First-principles data

1. AlP (aluminium phosphide) [P4_2/mnm, no. 136], (001) surface, 7.8 Å thick film: r2SCAN meta-GGA ionization energy 5.98 eV
2. CoLiRb2Cl6 [P-3m1, no. 164], (11-20) surface, 6.8 Å thick film: HSE06 hybrid DFT ionization energy 7.44 eV
3. CaI2 (calcium iodide) [R-3m, no. 166], 2D sheet, number of layers: 4: HSEsol ionization energy 7.34 eV
4. ordered MgSe0.5Te0.5 [R3m, no. 160], (11-20) surface, 10.9 Å thick film: HSE06 hybrid DFT ionization energy 6.27 eV
5. TlNdS2 [R-3m, no. 166], (11-20) surface, 4.1 Å thick film: PBEsol+SOC ionization energy 4.49 eV
6. GaTaO4 [C2/m], (001) surface, 19.1 Å film: HSE06 hybrid DFT ionization energy 7.88 eV
7. ordered Ga0.5Al0.5Bi [R3m, no. 160], (11-20) surface, 11.2 Å thick film: HSE06 hybrid DFT ionization energy 4.49 eV
8. Li2PtF6 (lithium hexafluoroplatinate(IV)) [P4_2/mnm, no. 136], (100) surface, 4.6 Å thick film: r2SCAN meta-GGA ionization energy 8.64 eV
9. Li5CuO4, (100) film, about 10 Å thick (on the ordered crystal's own axes), with Na for the outermost Li: HISS ionization energy 3.29 eV
10. Ga3B2P3Sb2 [R3m, no. 160], (11-20) surface, 3.8 Å thick film: DFT-LDA ionization energy 5.33 eV
11. AuAsO4 [I-4, no. 82], (100) surface, 12.1 Å thick film: r2SCAN meta-GGA ionization energy 8.24 eV
12. orthorhombic silicon diarsenide, 2D sheet, number of layers: 2: TASK ionization energy 5.38 eV
13. CdAg2SiS4 [I-42m, no. 121], (100) surface, 8.3 Å thick film: DFT-LDA ionization energy 5.87 eV
14. KFrCl2 [R-3m, no. 166], (11-20) surface, 7.0 Å thick film: HLE16 ionization energy 6.57 eV
15. TiZr2S3Se3, Sn_Zr center (next to 3 S and 3 Se) in a sheet, 1 out of 6: TM ionization energy 5.89 eV
16. Na3Sr3Sb2Bi [P-62m, no. 189], (10-10) surface, 7.1 Å thick film: DFT (PBEsol) ionization energy 3.04 eV